* tetragonal SrTiO3(001) in a reconstructed, hydroxylated SrO-terminated form with OH shared between two Sr and lattice OH, after adsorption of 1.7 HF nm⁻², cell area 1.21 nm²: r2SCAN+rVV10 (remark: from a provisional projection) F-Sr ICOHP (avg.), added F attached to 2 Sr -0.96 eV, mean ICOBI per F–Sr bond, added F with 2 Sr neighbours 0.11